Computed values

Q: What does Stillinger-Weber (force field) give for trigonal Cd2STe in P3m1 (uniaxially strained by +1% along [11-20], zero transverse strain)?
A: The total energy per atom referenced to zero strain is 0.726 meV per atom and the tension-positive uniaxial stress is 0.805 GPa.

Q: What does PET-OMAD-S (machine-learned potential) give for NiSi2 in Fm-3m (-1.6% uniaxial strain along [001])?
A: The total energy per atom referenced to zero strain is 1.291 meV per atom and the tension-positive uniaxial stress is -2.016 GPa.

Q: What does SevenNet-l3i5 (machine-learned potential) give for orthorhombic In3N2As in Imm2 (ε_biax = -1% in the (001) plane)?
A: The total energy per atom referenced to zero strain is 1.002 meV per atom and the average in-plane normal stress (+ tensile, − compressive) is -0.822 GPa.

Task: estimate the GFN1-xTB (tight binding) result for trigonal InGa2N3 in P3m1 ([1-100] axis strained uniaxially by -2.4%).
Answer: total energy per atom referenced to zero strain 2.984 meV per atom and tension-positive uniaxial stress -2.792 GPa

Task: estimate the PET-OMat-S (machine-learned potential) result for rhombohedral thallium arsenic selenide in R3m ([1-100]–[11-20] shear strain: +2.25%).
Answer: total energy per atom referenced to zero strain 0.201 meV per atom and shear stress τ 0.092 GPa

Q: What does MACE-MPA-0 (machine-learned potential) give for orthorhombic cadmium selenite in Pnma ([010]–[100] shear strain: +1.12%)?
A: The total energy per atom referenced to zero strain is 0.084 meV per atom and the shear stress τ is 0.167 GPa.

Q: What does PET-MAD-S 1.6+D3(BJ) (machine-learned potential) give for WSSe in P-3m1 (-1% biaxial strain in the (0001) plane)?
A: The total energy per atom referenced to zero strain is 3.312 meV per atom and the average in-plane normal stress (+ tensile, − compressive) is -2.776 GPa.

Q: What does r2SCAN+D3(BJ) give for trigonal elemental selenium in P3121 (ε_biax = -0.75% in the (0001) plane) (remark: doubtful: it relaxed to a cell whose proportions differ from the given one's by over 8%)?
A: The total energy per atom referenced to zero strain is 0.323 meV per atom and the average in-plane normal stress (+ tensile, − compressive) is -0.158 GPa.